* TiTaN2 (I41/amd, #141), hydrogen trapped by the titanium vacancy, H coordinated by 1 N, host N off-site, including the vacancy formation energy, μ_H from H2(g), μ_Ti of elemental Ti: PBEsol on rescaled r2SCAN geometries (remark: not checked against measurements; the real crystal is probably full of vacancies, unlike this ideal one) solution energy without ZPE correction 2.92 eV, solution energy with zero-point vibrational energy (ZPVE) evaluated at the r2SCAN level 3.13 eV
* Ta2O5 with an amorphous structure, reaction Ta-O + CH3OH → Ta-OCH3 + H-O of one molecule with one Ta-O bond, for one 2.03 Å Ta–O linkage taken as typical, its attacked Ta having 6 bonds to O and its outgoing O bridging 3 Ta at 130° and 135° to the linkage, computed at the transition state: r2SCAN+rVV10 (remark: a learned potential made the glass; other bonds change too; the attacked bond doesn't fully break) Bader effective charge of the Ta being attacked 3.02 e, net atomic charge of the leaving O from Bader analysis -1.27 e, Bader charge on the O atom of the molecule -1.22 e, net Bader charge on the transferring H 0.64 e
* a-GaZnO (Ga:Zn = 5:1), O atom (bonded to 3 Ga; 2.60 Å from the defect) at interstitial H (charge -1; as a hydroxyl; nearest metals Ga at 2.4 Å, Ga at 2.5 Å, Ga at 2.6 Å, Ga at 3.1 Å and Ga at 3.2 Å): r²SCAN (remark: such values missed their lab check; a learned potential made the glass; metals trap two of the electrons; includes a lasting rearrangement of the glass) oxygen-17 quadrupolar coupling C_Q 5.44 MHz, η_Q 0.58
* NbAl3 (I4/mmm, #139), Sn atom occupying a Nb lattice site (SnNb): optB86b-vdW on r2SCAN geometries (remark: not checked against measurements) defect formation energy of dissolved Sn, chemical potentials fixed by bulk Sn and bulk Nb 4.46 eV
* a-InGaO (In:Ga = 2:1), O atom (bonded to 1 In and 2 Ga; to 2 In and 2 Ga without the defect; 3.51 Å from the defect) at interstitial H (charge -1; as a hydroxyl; nearest metals Ga at 2.5 Å, In at 2.5 Å, In at 2.9 Å, In at 2.9 Å and Ga at 2.9 Å): r²SCAN (remark: not checked against measurements; a learned potential made the glass; metals trap two of the electrons, and in HSE06 such forms are almost never as stable as charge +1; includes a lasting rearrangement of the glass; without the cell's charged background, about 0.2 eV higher per unit of positive charge; with the core hole its sign may differ) initial-state ΔBE(O 1s) vs. the O mean in the defect-free film 0.15 eV, initial-state oxygen 1s core-electron binding energy minus that of the same atom without the defect -0.69 eV
* clean β-Si3N4(0001) surface, surface Si atom (bonded to 4 N; 0.2 Å below the adsorbate-free surface's top heavy atom) beside reacted SF6 (split into F2S (on N) and 4 × F (on Si)), coverage = 0.67/nm2: r2SCAN on r2SCAN+rVV10 geometries (remark: the surface is metastable, as it has a lower form; other products may be lower) ground-state Bader charge of Si 3.09 e, Si Bader charge (core-hole state, incl. hole charge) 3.09 e
* Si-site Al near the boundary between SiO2 and polar-face 4H-SiC, Si-terminated (0001) 4H-SiC/SiO2 interface 1, site 5.9 Å from it on the 4H-SiC side, bonded to 4 C: HSE06 (remark: one site in one model; this method missed its lab check) Franck–Condon level for 0 → -1 above the valence band top of 4H-SiC 1.19 eV, ionic relaxation energy in charge state -1 after a vertical transition from charge state 0 0.63 eV, mass-weighted displacement ΔQ between charge states 0 and -1 1.5 amu^½ Å
* amorphous HfO2 with 6.7 OH per nm², then modified (added HF: 1.7 per nm²), recoil ejection of HfF(OH) from the surface, kick along the outward normal to the group HfF(OH) as a whole, which has 4 Hf-O bonds to the surface and whose Hf lies 2.06 Å below the highest atom, 1.19 nm² cell at 0 K: RPBE on r2SCAN geometries (remark: not checked against measurements; a learned potential made the glass) energy cost of removing a neutral HfF(OH) group with both fragment and surface held rigid 13.70 eV
* TiN(100) with each replaced N exchanged for 2 O, 8.4 per nm², starting from the bare surface, recoil ejection of O from the surface, O atom 0.21 Å below the topmost atom, with 3 O-Ti bonds to the surface, 11.51 eV recoil along the outward surface normal, 0.71 nm² cell, 0 K, single trajectory: r2SCAN molecular dynamics restoring force on O at 4.63 fs 3.24 eV/Å, restoring force on O at 9.63 fs 4.97 eV/Å, restoring force on O at 14.37 fs 4.96 eV/Å, restoring force on O at 21.11 fs 2.85 eV/Å, restoring force on O at 29.07 fs 2.00 eV/Å, restoring force on O at 38.3 fs 1.50 eV/Å
* A-type La2O3, Y–N complex (YLa–NO), charge 0, spin 1/2, on the O site with 6 La at a mean 2.73 Å, about Cs symmetry, nucleus: O with 4 La at 2.36 to 2.40 Å, 3.1 Å from the atom with the most spin: HSE06 smallest-magnitude principal value of the ¹⁷O hyperfine tensor 0.34 MHz, principal component of A(¹⁷O) with the second-largest magnitude 0.44 MHz, ¹⁷O A-tensor eigenvalue of largest magnitude -4.65 MHz, core-polarization contribution to the ¹⁷O isotropic hyperfine coupling constant 1.09 MHz
* reaction Ru(C6H6)(chd)* → Ru(cyclo[CCHCHCHCHCH])(chd)* + H* on Al-terminated RuAl(100) precovered with 1.9 CH3CH(CH2)CH3 per nm², 1.61 nm² cell, chd: 1,3-cyclohexadiene: rev-vdW-DF2 (remark: this method missed its lab check on clean surfaces' barriers; the barrier may be too low, as DFT didn't follow the whole path) activation energy from the adsorbed reactant 0.50 eV
* As2Se3 (C2/m), Li on As's site, on the 4i site with 6 Se neighbours at a mean 2.68 Å: DD-RSH-CAM (remark: this method missed its lab check) (0/-2) transition level above the valence band 0.11 eV, (0/-2) transition level below the conduction band 0.83 eV